Computed values

With revPBE, we obtain for AlPt [Pm-3m, No. 221] (fixed ScPt cell) (remark: doubtful) an avg. Fermi velocity v<sub>F</sub> of 9.207 10⁵ m/s.
Calculations on TaVSi [P3m1, No. 156] with r²SCAN yield a density of states within about 0.2 eV of the Fermi energy of 0.504 states/eV per atom, a ħω_p (directional average) of 4.244 eV, an intraband plasma energy for polarisation parallel to the basal plane of 4.392 eV, a Drude plasma frequency for light polarized along c of 3.931 eV, a direction-averaged ρλ of 14.76 10⁻¹⁶ Ω m² and a basal-plane ρλ of 13.61 10⁻¹⁶ Ω m².